{"compound": "La6Sb3AsP2", "space_group": "C2/m, no. 12", "method": "r²SCAN+rVV10", "average Bader volume of La [Å3]": 23.5, "average Bader volume of Sb [Å3]": 43.0, "average Bader volume of As [Å3]": 36.5, "average Bader volume of P [Å3]": 34.9}
{"compound": "Hf3Ti2Bi4", "space_group": "C2/m, no. 12", "method": "DFT-r2SCAN", "average Bader volume of Hf [Å3]": 18.3, "average Bader volume of Ti [Å3]": 14.9, "average Bader volume of Bi [Å3]": 31.1}